Calculated properties

At the DFT-r2SCAN level, substitutional Pt on the Ir site (PtIr) (next to 12 Ir) in RuIr3 (space group #187) (1-in-27 replacement) shows a substitution energy of 0.2 eV. At the DFT-r2SCAN level, substitutional Zn on the Au site (ZnAu) (site 1 of 3) in Mg4YAu5 (space group #123) (1-in-20 replacement) shows a substitution energy of 0.9 eV. According to DFT-r2SCAN, substitutional Ni on the Sn site (NiSn) in pyrite-type SnO2 (1-in-16 replacement) has a substitution energy of 4.1 eV. According to rVV10, V substituting for Hf (site 1 of 2) in Hf3SnS8 (space group P2/m) (1 in 6) has a substitution energy of 2.6 eV. At the PET-OMat-S (machine-learned potential) level, Au substituting for Mg in MgC2 (space group P42/mnm) (1 in 16) shows a substitution energy of 3.0 eV. At the r2SCAN+rVV10 level, P substituting for Se (site 2 of 4) in Zn2SSe (space group Pm) (1 in 8) shows a substitution energy of 2.1 eV. According to DFT-PBEsol, substitutional F on the O site (FO) in ScO (space group #194) (1-in-18 replacement) has a substitution energy of 2.1 eV. At the DFT-PBEsol level, substitutional Sn on the Ga site (SnGa) (site 2 of 3) in ordered In0.25Ga0.75Sb (space group #6) (1-in-12 replacement) (remark: doubtful) shows a substitution energy of 0.6 eV. At the r2SCAN+SOC level, substitutional W on the Ta site (WTa) in Ta2Pd3 (space group #139) (1-in-10 replacement) (remark: doubtful: it includes the strain energy of another functional's geometry) shows a substitution energy of 0.7 eV. According to AM05, Te substituting for Al in rhombohedral BiAlO3 (space group R3c) (1 in 8) (remark: doubtful: it includes the strain energy of another functional's geometry) has a substitution energy of 8.9 eV. According to DFT-PBEsol, substitutional Ga on the Si site (GaSi) in LaRhSi (space group #198) (1-in-8 replacement) has a substitution energy of 1.0 eV. At the DFT-r2SCAN level, substitutional Hf on the Zr site (HfZr) (next to 12 Cr and 4 Zr) in Zr3Cr8Al (space group #156) (1-in-9 replacement) shows a substitution energy of -0.2 eV.